Simulation summary

At the r2SCAN level, an O atom (bonded to 3 In and 1 Zn; 2.85 Å from the defect) at an O vacancy holding one H (charge -1; as H on metal; the missing O was bonded to 2 In and 2 Zn; nearest metals In at 1.4 Å, In at 2.3 Å, Zn at 2.4 Å, Zn at 3.1 Å and Zn at 3.1 Å) in amorphous In-Ga-Zn-O (In:Ga:Zn = 2:1:3) (remark: such values missed their lab check; a learned potential made the glass; it may ionize in a larger cell; metals trap two of the electrons, and in HSE06 such forms are almost never as stable as charge +1) shows a NQCC C_Q for ¹⁷O of 2.56 MHz and an electric-field-gradient (EFG) asymmetry η of 0.79. At the PBEsol level, an isolated Ag adatom on single-layer WS2 (remark: the same calculation in r2SCAN+rVV10 missed its lab check on metal adatoms) shows an energy change on adsorbing an isolated atom on the surface (negative if bound) of -0.674 eV. According to DD-RSH-CAM, the point defect Te_{As} in Al4Sb3As in P-43m (atomically ordered alloy) (remark: a further charge may be stable; this method missed its lab check) has a maximum stable charge state, q_max of 1 e and a lowest stable charge state of 0.00 e. According to r2SCAN+rVV10, a 2-atom Sb cluster on monolayer MoSe2 (lowest form found, unreacted with the surface) (remark: this method missed its lab check) has a binding energy per atom relative to isolated adatoms (positive = bound) of 1.33 eV, a single-atom removal energy, referenced to an isolated adatom on the surface of 2.65 eV and a per-atom atomisation energy of the adsorbed cluster into gas-phase atoms, leaving the clean slab of 1.59 eV. According to r2SCAN molecular dynamics, one impact of a neutral 25 eV H atom on adsorbate-free MgO(100) (incident along the normal, aimed at a point 0.1 Å from the highest Mg atom, on a line that passes 0.10 Å from Mg at the top and 0.09 Å from O 2.1 Å below the top, slab at 0 K) (remark: the pseudopotentials make the closest collision's repulsion too high; one trajectory, not a mean) has a residual kinetic energy of the retained atoms when the run ends at 84 fs of 1.58 eV, a potential energy change at the end of the simulation (84 fs) of 1.95 eV and an energy lost to the surrounding solid (modeled as damping) by the end of the simulation at 84 fs of 0.02 eV. At the RPBE ΔSCF on r2SCAN+rVV10 geometries level, a C atom (in CH3; bonded to 3 H, and to Pd of the surface) of the adsorbed product of the step AlMe3 → AlMe2* + Me* on Pd(111) (clean surface) (θ = 0.95 nm⁻²) (remark: its lab check passed, but had no case like this; the product may have lower forms) shows a C 1s core-level binding energy relative to E_F (calibrated against one experimental peak) of 283.02 eV. According to RPBE//rev-vdW-DF2, the reaction Ni(Me-amd)2(g) + 7/2 CH3OH(g) → Ni(s) + 7/2 CO(g) + 2 N2(g) + 8 CH4(g) (Me-amd: N,N'-dimethylacetamidinate) (remark: this method missed its lab check, putting depositions too far uphill) has an electronic reaction energy ΔE_r of -3.87 eV, a Gibbs reaction energy at 200 °C, all gases at 1 bar each of -10.55 eV, a Gibbs reaction energy at 300 °C, all gases at 1 bar each of -11.76 eV and a Gibbs reaction energy at 400 °C, all gases at 1 bar each of -12.95 eV. At the r2SCAN ΔSCF on r2SCAN+rVV10 geometries level, a C atom (in C2H2F3O2; bonded to H, 2 O and C) of reacted CF3COOH (turned into C2H2F3O2 (with H from the slab, on Si)) on Si(111), with one H on each top Si atom (coverage 0.87 per nm²) (remark: other products may be lower) shows a C 1s BE (vs. E_vac of the adsorbate-free surface, one-point calibration to experiment) of 293.24 eV. At the ωB97X-D3(BJ) level, the gas-phase reaction Ru(CH2CHCH2)2(COD) + Al(CH3)3 → Ru(CH2CHCH2)(CH3)(COD) + Al(CH2CHCH2)(CH3)2 (cod: 1,5-cyclooctadiene) shows an entropy change at 298 K and 1 bar from the separated reactants to the singlet activated complex of step 1 of 2 of -206.8 J/(mol K) and a change in zero-point energy from the free reactants to the transition state of step 1 of 2 on the singlet surface of 11.3 kJ/mol. According to binary-encounter-Bethe (BEB) theory on G0W0 levels//ωB97X-D3(BJ), gaseous Zr(OtBu) (name: (tert-butoxo)zirconium) (remark: not checked against measurements) has a ⟨σ_ion v⟩ for Maxwellian electrons at kT_e = 2 eV of 4e-15 m³/s, a ⟨σ_ion v⟩ for Maxwellian electrons at kT_e = 3 eV of 1.5e-14 m³/s, a ⟨σ_ion v⟩ for Maxwellian electrons at kT_e = 5 eV of 5.6e-14 m³/s and a ⟨σ_ion v⟩ for Maxwellian electrons at kT_e = 10 eV of 1.9e-13 m³/s. At the HSE06 level, a defect pair of a vanadium dopant on a silicon site and a phosphorus dopant on a carbon site in 4H-SiC (4H polytype, charge 0, spin 1, on the quasi-cubic site of C and the quasi-cubic site of Si, about C3v symmetry, nucleus: C with 4 Si at 1.93 to 1.94 Å and 1 V at 2.47 Å, 2.47 Å from the atom with the most spin) shows a ¹³C isotropic hyperfine parameter a_iso of -2.40 MHz, a ¹³C anisotropic hyperfine parameter b (A∥ = a + 2b) of 0.16 MHz, a ∫(ρ↑ − ρ↓) dV over the atom's Voronoi cell of 0.025 electrons and a p-orbital spin population in the atom's PAW sphere of 0.008 electrons. At the B3LYP-D4/C-PCM with no outer waters level, [Y(SO4)(OH)(H2O)6] (solvent: water) (dodecahedral, singlet, ligand bound by 1 sulfuryl O; ligand, in any protonation state: sulfate) shows a length of the O–H bond to the most positive H atom of 0.970 Å, a zero point energy E_ZP of 458.0 kJ/mol and a coordination number of yttrium of 8. According to PBEsol, the band of the Ga-O stretch of OH bonded to Ga (one mode per cell) at the reacting site after the step O-H* + O-AlCl2* → (O)2AlCl* + HCl (earlier: AlCl3 monomer binds at O-H and loses Cl as HCl) on a-InGaZnO4 (6.9 OH/nm²) (1.2 nm² per periodic cell) (remark: one small patch, and a learned potential made the glass; other bonds also changed, which the equation doesn't show; the product may have lower forms) has a mean length of the bonds involved in the stretch of 1.783 Å. According to RPBE//rev-vdW-DF2, Al(CH2CHCH2) adsorbed on Al-terminated NiAl(100) (remark: the same calculation in rev-vdW-DF2 missed its lab check; some starts fell apart, so it may be short-lived) has a formation energy, ΔE_form, using solid Al, CH4 gas and H2 gas as references of 2.77 eV. At the PBEsol level, the band of the rock of CH3 bonded to Si (the 2nd highest in wavenumber of 3 such; one mode per cell) at the reacting site after the step O-H* + SiMe3(NEt2) → O-SiMe2(NEt2)* + CH4 on a-SiO2 (4.1 OH/nm²) (1.5 nm² per periodic cell) (remark: such values missed their lab check in r2SCAN+rVV10; one small patch, and a learned potential made the glass; the product may have lower forms) shows an ω_harm of 718 1/cm. According to DD-PBE0 on HSE06 geometries, the V_{Ge}-Sb_{Ge} associate in Ge-I (at the measured lattice, charge -2, spin 1/2, about Cs symmetry, nucleus: Ge with 4 Ge at 2.46 to 2.52 Å, 4.46 Å from the atom with the most spin, mean of 2 alike) (remark: probably depends on the cell's size) has a ∫(ρ↑ − ρ↓) dV over the atom's Voronoi cell of 0.012 electrons. At the r2SCAN with a full core hole level, an O atom (neighbours Ga at 1.81 Å (which has 4 O), Zn at 2.00 Å (4 O), In at 2.11 Å (5 O)) in amorphous In-Ga-Zn-O (In:Ga:Zn = 2:1:2) (pristine structure from quench run 6, 1 eV line broadening, absolute energy scale set by the measured peak of ZnO) (remark: not checked against measurements; a learned potential made the glass) shows an oxygen K-edge photoabsorption cross section at peak 1 of 3 of 1.09 Mb, an O K-edge absorption cross section at the 2nd of 3 peaks of 1.18 Mb and an O K-edge XANES peak cross-section (peak 3 of 3) of 0.37 Mb. According to r2SCAN on HSE06 geometries, Ge on Zr's site next to Si on Zr's site in monoclinic ZrO2 in P21/c (charge -1, spin 1/2, about C1 symmetry, nucleus: Ge with 3 O at 1.82 to 1.87 Å, part of the defect and with the most spin) (remark: this charge is never the stable one) has a C_Q(⁷³Ge) of 34.3 MHz and a ∫(ρ↑ − ρ↓) dV over the atom's Voronoi cell of 0.470 electrons. According to CCSD(T)//ωB97X-D3(BJ), gaseous Hf(NMe2)(OEt) (name: (dimethylamido)(ethoxo)hafnium) (remark: not checked against measurements; more diffuse functions might bind the anion more) has an electron affinity (adiabatic) of 0.03 eV and a negative-ion vertical detachment energy of 0.16 eV. According to transition-state theory on RPBE with r2SCAN+rVV10's prefactor, a lone Au ad-atom on Mg(0001) (remark: the same calculation in r2SCAN+rVV10 missed its lab check on barriers; only a scale, as the barrier is under 3 kT) has a rate constant k_hop(25 °C) per path, easiest direction of 2.2e+11 s⁻¹, a rate constant k_hop(100 °C) per path, easiest direction of 3.2e+11 s⁻¹, a rate constant k_hop(250 °C) per path, easiest direction of 4.9e+11 s⁻¹ and a rate constant k_hop(400 °C) per path, easiest direction of 6.3e+11 s⁻¹. At the LC-ωPBE-D3(BJ)/SMD//B3LYP-D4 level, the aqueous-phase Si–O bond cleavage of Si(NH2)2(OH)–OSiH3 (silicon oxynitride cluster) by HF alongside H3PO4 (3 additional explicit water molecules, 1 M preassociated etchant, associative pathway) (remark: this method missed its lab check; no saddle was found, so a constrained structure stands in for it) shows a relative Gibbs energy of TS1 (Si-F formation, 25 °C, separated reactants taken as zero) of 2.1 kJ/mol. At the LDA on r2SCAN+rVV10 geometries level, Al_Zr–V_O complex at the 180° (010) domain wall in orthorhombic Pca2_1 ZrO2 (no sign change of the tetragonal order parameter at the wall, polar sheets in register, charge +1 defect at (x, y, z) = (0, 0, 0) and (0.25, -0.25, -0.25) of the nonpolar parent cell, 3-fold O site, one such defect every 54 Å² of wall) (remark: not checked against measurements; uncorrected for its images' field, which can attract the wall) shows an abs(E_domain 1 − E_domain 2) of the defect of 0.109 eV. According to PBEsol on rescaled r2SCAN geometries, the Mn-Mn pair (Mn on Al's site) in Al in Fm-3m (108-site supercell) (remark: the same calculation in r2SCAN missed its lab check on indium's pairs in Cu and Ag; may not be converged with the k-mesh) has a binding energy (most stable structure identified, positive for attraction and negative for repulsion) of 0.073 eV. According to r2SCAN, anatase TiO2 (I41/amd) with W on 6.25% of the Ti sites (1.8×10²¹ cm⁻³) (periodic array of neutral dopants, at the undoped r2SCAN lattice, no spin-orbit coupling) (remark: the same calculation in HSE06 missed its lab check; the band is ill-defined at some k-points) has an electron optical mass of 1.49 mₑ and a ħω_p of 1.84 eV. At the HSE06 ΔSCF on r2SCAN+rVV10 geometries level, a surface Si atom (bonded to 3 N, and to F of the adsorbate; 1.7 Å below the adsorbate-free surface's top heavy atom) beside reacted CF4 (split into CF2 (on N) and 2 × F (on Si)) on clean β-Si3N4(0001) slab (θ = 0.67 nm⁻²) (remark: its lab check passed, but had no case like this; the surface is metastable, as it has a lower form; other products may be lower) shows a Si 2p3/2 BE (vs. E_vac of the adsorbate-free surface, one-point calibration to experiment) of 107.35 eV and a binding energy offset of the silicon 2p3/2 photoemission peak from the substrate's own peak of 0.54 eV. According to r2SCAN, CdTe (F-43m) with Al on 6.25% of the Cd sites (9.0×10²⁰ cm⁻³) (periodic array of neutral dopants, at the undoped r2SCAN+rVV10 lattice, no spin-orbit coupling) (remark: the same calculation in HSE06 missed its lab check) has a band-filling shift of the absorption edge for as many electrons in the rigid bands of the dopant-free host of 1.275 eV, an optical effective mass of the undoped host in the rigid-band approximation at the same electron concentration of 0.368 mₑ and an unscreened plasma frequency ħω_p (rigid-band model of the undoped host, same electron density) of 1.84 eV. At the HSE06 level, Ga on P's site in zinc-blende GaP in F-43m (net spin 2 μB at charge 0 and 1 μB at charge -1) (remark: the spin is unsure; such energies were too low in their lab check) shows a classical (Franck-Condon) emission energy for radiative electron capture at charge 0 of 1.11 eV, a vertical excitation energy from the defect level to the CBM, initial charge state -1 of 1.66 eV, an E_em^vert (h⁺ capture, initial q = -1) of 0.60 eV and an optical ionization energy (vertical) for hole detrapping from charge 0 of 1.15 eV. According to LAK on r2SCAN geometries, an O atom (bonded to 2 Ga and 1 Zn; to 2 Ga and 2 Zn without the defect; 2.92 Å from the defect) at an O vacancy holding one H (charge +1; as H on metal; the missing O was bonded to 2 Ga and 1 Zn; nearest metals Ga at 1.7 Å, Zn at 2.0 Å, Ga at 2.9 Å, Zn at 3.1 Å and Ga at 3.4 Å) in amorphous ternary oxide containing gallium and zinc in a mole ratio of 1 to 5 (remark: such values missed their lab check; a learned potential made the glass; the sign means little, as η is near 1) has a NQCC C_Q for ¹⁷O of -3.92 MHz. At the r2SCAN+rVV10 level, the reaction Ta-N + H2 → Ta-H + H-N of one molecule with one Ta-N bond in Ta3N5 in the amorphous state (at one 2.2 Å bond chosen for a low-lying TS, where the attacked Ta has 6 N neighbors and the leaving N has 4 Ta, at 96°, 98° and 160° to the bond) (remark: barely checked against measurements; a learned potential made the glass; probably about 0.2 eV too low, to judge by coupled cluster on molecules; the search is unsure in glasses with a metal; the attacked bond doesn't fully break) shows an E_TS (vs. free gas + empty glass) of 0.83 eV and an E_a (from the molecule's lowest state next to the bond) of 0.36 eV. At the r2SCAN on r2SCAN+rVV10 geometries level, a surface Hf atom (bonded to 7 O, and to F of the adsorbate; 3.8 Å below the adsorbate-free surface's top heavy atom) beside intact adsorbed BF3 on amorphous HfO2 with 6.7 F per nm² (coverage 0.84 per nm²) (remark: one small patch, and a learned potential made the glass; the surface is metastable, as it has a lower form) shows a ground-state Bader charge of Hf of 2.67 e and a Hf Bader charge (core-hole state, incl. hole charge) of 2.80 e. According to r2SCAN with a full core hole, an O atom (neighbours Ga at 1.83 Å (which has 5 O), Zn at 2.09 Å (5 O), In at 2.10 Å (6 O)) in amorphous In-Ga-Zn-O (In:Ga:Zn = 2:3:1) (pristine structure from quench run 5, 1 eV line broadening, absolute energy scale set by the measured peak of ZnO) (remark: such values missed their lab check; a learned potential made the glass) has a rising-edge energy at 0.25 Mb in the O K-edge absorption spectrum of 531.39 eV, an O K-edge XAS centroid (528–548 eV) of 538.62 eV, an O K-edge XANES peak energy (peak 1 of 4) of 534.7 eV, an O K-edge photoabsorption peak location (no. 2 of 4) of 539.9 eV, an O K-edge XANES peak position (peak 3 of 4) of 541.9 eV and an O K-edge NEXAFS peak position (4th of 4) of 545.8 eV. According to HSE06 on r2SCAN geometries, a Zn atom (bonded to 4 O; to 5 O without the defect; 2.95 Å from the defect) at interstitial H (charge -1; as H on metal; nearest metals Ga at 1.7 Å, In at 1.9 Å, Zn at 2.8 Å, Zn at 2.9 Å and Zn at 3.2 Å) in amorphous In-Ga-Zn-O (In:Ga:Zn = 1:1:2) (remark: such values missed their lab check; a learned potential made the glass; usually not the lowest form at this charge) has a zinc-67 quadrupolar coupling C_Q of 31.4 MHz.